Calculated properties

Calculations on the reaction N-H* + RuCp2 → N-Ru(C5H5)* + CpH (RuCp2 = bis(cyclopentadienyl)ruthenium) at a full inhibitor layer of butanal (bound by butanal → C4H8O*; 0.9 per nm²) on amorphous Si3N4 with 4.3 NH2 and 4.3 NH per nm² (1.16 nm² cell) with r2SCAN+rVV10 (remark: one patch of a glass that a learned potential made; the slab has a lower form) yield a qB(reacting N, TS) from Bader charge analysis of -1.64 e, a qB(reacting H, TS) from Bader charge analysis of 0.29 e, a qB(reacting Ru, TS) from Bader charge analysis of 0.80 e and a qB(reacting C, TS) from Bader charge analysis of -0.15 e.
Calculations on the reaction Ga(CH3)3(g) + H* → Ga(CH3)2* + CH4(g) (exchange with a surface group; the molecule's C atom bonds to the surface group's H atom, and the rest of the molecule stays on the surface) at a surface N adatom on H-covered AlN(0001)-2×2 with N adatoms (1.00 nm² cell) with r2SCAN+rVV10 yield a net charge of the reacting N atom from Bader analysis of the transition state of -2.12 e, a net charge of the reacting H atom from Bader analysis of the transition state of 0.35 e, a net charge of the reacting Ga atom from Bader analysis of the transition state of 1.41 e and a net charge of the reacting C atom from Bader analysis of the transition state of -0.43 e.
With r2SCAN+rVV10, we obtain for the reaction Mo(NMe2)4 → Mo(NMe2)3* + NMe2* (Mo(NMe2)4 = tetrakis(dimethylamido)molybdenum) at a full inhibitor layer of aniline (bound by aniline → C6H6N* + ½ H2; 2.6 per nm²), less one molecule per cell, on bare (110) face of molybdenum (in-plane cell area 1.54 nm²) (remark: an unconfirmed saddle) a qB(reacting N, TS) from Bader charge analysis of -1.18 e.